First-principles data

According to r2SCAN+DMFT on the frontier bands at 600 K, paramagnetic, Cs2V5O13 (space group I4mm) has a paramagnetic bandgap Eg from DMFT in the frontier-band subspace of 1.78 eV and a long-lived local moment from DMFT on the frontier bands of 1 μ_B.